First-principles data

crystal & case & method & remark & result \\
\hline
Cp(ads) → cyclo[CCHCHCHCH](ads) + H(ads) on Al3Sc(111) (Al/Sc termination) & - & r²SCAN+rVV10//rev-vdW-DF2 & not checked against measurements & reaction energy for separately adsorbed reactants and products 0.05 eV \\
dissociation of adsorbed SiClI3 into SiClI2* and I* on Si-terminated NbSi2(10-12) & - & optB88-vdW//rev-vdW-DF2 & not checked against measurements & reaction energy for separately adsorbed reactants and products -1.54 eV \\
SiClI* → SiCl* + I* on the Si-terminated C54-TiSi2(111) surface & - & r²SCAN+rVV10//rev-vdW-DF2 & not checked against measurements & reaction energy for separately adsorbed reactants and products -0.09 eV \\
the reaction NH3* → NH2* + H* on Rh(111) precovered with 6.0 N per nm² & 1.01 nm² cell & optB88-vdW//rev-vdW-DF2 & not checked against measurements; the layer rearranges into a lower form than its reference; the layer has a lower arrangement that the search missed & reaction energy for separately adsorbed reactants and products 0.81 eV \\
Mo(110) with 5.4 Cl per nm² on its terrace & etch step *MoOCl3 + *Cl → MoOCl4(g) (the Mo is an adatom, and takes Cl from the terrace), 1.12 nm² cell & r²SCAN+rVV10 & not checked against measurements & ΔE_rxn including desorption of the products 6.34 eV; reaction energy to the adsorbed products, before desorption 0.82 eV; E_des of the gaseous product 5.52 eV; reaction energy to the most stable adsorbed product state found 0.36 eV; negative of the adsorption energy of the gaseous product in its most stable adsorbed form found 5.99 eV \\
otherwise clean Si0.5Ge0.5(001)-(2×1) strained to the Si lattice constant (−2.0%) & reaction SiH2* → SiH* + H* (decomposition of an adsorbed fragment; the group's H moves to a surface Si atom that is two bonds from its site) bridging the two atoms of one dimer (Si and Si), 2.36 nm² cell & rev-vdW-DF2//r²SCAN+rVV10 & not checked against measurements; one random arrangement of the alloy & reaction energy 0.12 eV \\
amorphous Si3N4 with 4.3×10¹⁴ cm⁻² NH2 and 4.3×10¹⁴ cm⁻² NH & reaction N-H* + AlHMe2 → N-AlHMe* + CH4 (AlHMe2 = hydridodimethylaluminium), 1.16 nm² cell & rev-vdW-DF2//r²SCAN+rVV10 & not checked against measurements; its edge-sharing tetrahedra may be unusually reactive; one patch of a glass that a learned potential made; the slab has a lower form & reaction energy with the products still adsorbed, referenced to the separated reactants -2.01 eV; net reaction energy with reactants and products at infinite separation -1.84 eV; by-product desorption energy 0.17 eV \\
amorphous TiO2 with 4.1 OH per nm² & reaction O-H* + Ru(tmm)(CO)3 → O-Ru(CO)3(tmm·H)* (Ru(tmm)(CO)3 = tricarbonyl(trimethylenemethane)ruthenium) at a full inhibitor layer of bis(dimethylamino)dimethylsilane (bound by SiMe2(NMe2)2 + H* → SiC4H12N* + C2H7N; 2.0 per nm²), 1.46 nm² cell & HSE06-D3(BJ)//r²SCAN+rVV10 & not checked against measurements; one patch of a glass that a learned potential made & reaction energy with the products still adsorbed, referenced to the separated reactants -0.23 eV \\
the reaction Mo((CH3)3CN)2(N(CH3)2)* → Mo((CH3)3CN)2* + N(CH3)2* on Si-terminated Mo3Si(110) & - & RPBE//rev-vdW-DF2 & this method puts whole depositions too far uphill & reaction energy for separately adsorbed reactants and products -0.55 eV \\
cyclo[C(C(C)(CH2))CHCHC(CH2)CHCH](ads) → cyclo[C(C(C)(CH))CHCHC(CH2)CHCH](ads) + H(ads) on Ru(0001) & - & RPBE//rev-vdW-DF2 & not checked against measurements & reaction energy for separately adsorbed reactants and products 0.30 eV \\
splitting of adsorbed CH2CHC into adsorbed CHCHC and one hydrogen adatom on the silicon-terminated (210) face of HfSi (axis lengths b < c < a) & - & rev-vdW-DF2 & not checked against measurements & reaction energy for separately adsorbed reactants and products 0.15 eV \\
splitting of adsorbed SiClI3 into adsorbed SiClI2 and one iodine adatom on the silicon-terminated (10-11) plane of hexagonal MoSi2 & - & optB88-vdW//rev-vdW-DF2 & not checked against measurements; the surface itself rearranges & reaction energy for separately adsorbed reactants and products -1.35 eV \\
amorphous Al2O3 with 7.2 OH/nm² & reaction Hacac → acac* + H* (by O-H scission; Hacac = acetylacetone (enol)), 1.11 nm² cell & optB88-vdW//r²SCAN+rVV10 & not checked against measurements; one patch of a glass that a learned potential made; the slab has a lower form & reaction energy from the separated reactants to the adsorbed products, with the surface annealed -1.23 eV \\
Al–F bond cleavage in adsorbed AlF on W(110), leaving Al* and F* & - & rev-vdW-DF2 & this method puts whole depositions too far uphill & reaction energy for separately adsorbed reactants and products 0.79 eV \\
bond-breaking step that turns adsorbed TiHNF into adsorbed TiNF plus hydrogen adatom on N/Ti-terminated TiN(100) & - & optB88-vdW//rev-vdW-DF2 & this method puts whole depositions too far uphill & reaction energy for separately adsorbed reactants and products 1.19 eV \\
NH2/NH3-terminated AlN(0001), with NH2 on 3/4 and NH3 on 1/4 of the topmost Al atoms & reaction N-H* + Mo(NtBu)2(NMe2)2 → N-Mo(NtBu)2(NMe2)* + HNMe2 (Mo(NtBu)2(NMe2)2 = bis(tert-butylimido)bis(dimethylamido)molybdenum), 1.00 nm² cell & rev-vdW-DF2//r²SCAN+rVV10 & not checked against measurements; the polar slab has an unscreened field & net reaction energy with reactants and products at infinite separation -0.41 eV \\
bond-breaking step that turns adsorbed CH2NH into adsorbed CH2N plus hydrogen adatom on Al/Co-terminated CoAl(110) & - & RPBE//rev-vdW-DF2 & not checked against measurements & reaction energy for separately adsorbed reactants and products -0.57 eV \\
dissociation of adsorbed SiBr2I2 into SiBrI2* and Br* on Si-terminated TaSi2(10-12) & - & optB88-vdW//rev-vdW-DF2 & not checked against measurements & reaction energy for separately adsorbed reactants and products -1.45 eV \\
amorphous HfO2 with 6.7 OH/nm² & reaction [C4H9S]* + HfI4 → I* + [C4H9S]HfI3 at a full inhibitor layer of butanethiol (bound by BuSH + OH* → C4H9S* + H2O; 3.3 per nm²), 1.19 nm² cell & optB88-vdW//r²SCAN+rVV10 & not checked against measurements; one patch of a glass that a learned potential made & net reaction energy with reactants and products at infinite separation 0.15 eV \\
BPSG oxide with atomic ratios B/Si = 3/14 and P/Si = 2/14 (simulation cell Si28B6P4O75) & reaction B-O + HCl → B-Cl + H-O of one molecule with one B-O bond, at one 1.36 Å bond picked as typical, with the attacked B bonded to 3 O, and the leaving O to 1 B and 1 Si at an angle of 137° to the bond & rev-vdW-DF2 on r²SCAN+rVV10 geometries & the same calculation in r2SCAN+rVV10 missed its lab check on reaction energies; the glass is a bond-switching model; the attacked bond doesn't fully break & reaction energy relative to the gas-phase molecule and the pristine glass (negative = exothermic) 0.50 eV \\
α-cristobalite SiO2(101) with 4.9 Q3 silanols (single Si-OH) per nm² & reaction O-SiMe3* + OH → O-SiMe2(OH)* + Me (ligand's substitution by a radical; following O-H* + SiMe3(NMe2) → O-SiMe3* + HNMe2; the grafted Si is bonded to one O of the surface), 1.63 nm² cell & ωB97M-V//r²SCAN+rVV10 with a CCSD(T) cluster correction & not checked against measurements; other bonds change too & net reaction energy including product desorption, from separated reactants to separated products -1.75 eV; product-complex energy relative to the separated reactants (products adsorbed, not yet desorbed) -2.00 eV; product desorption energy 0.24 eV \\
elementary step Co(CH2CHCH2)(CO)* → Co(CO)* + CH2CHCH2* on CoSi2(110) with mixed Co/Si termination & - & rev-vdW-DF2 & this method puts whole depositions too far uphill & reaction energy for separately adsorbed reactants and products -1.29 eV \\
2×1-reconstructed Si(100) with both atoms of each dimer terminated by one H apiece & reaction Si-H* + Ru(EtCp)(dmpd) → Si-Ru(dmpd)* + EtCpH (with further changes of bonds; Ru(EtCp)(dmpd) = (2,4-dimethylpentadienyl)(ethylcyclopentadienyl)ruthenium), 1.18 nm² cell & r²SCAN+rVV10 & not checked against measurements & reaction energy with the products still adsorbed, referenced to the separated reactants 0.33 eV \\
the reaction SiCl2* → SiCl* + Cl* on Si-terminated PtSi(011) (axes b < a < c) & - & rev-vdW-DF2 & not checked against measurements & reaction energy for separately adsorbed reactants and products -0.47 eV \\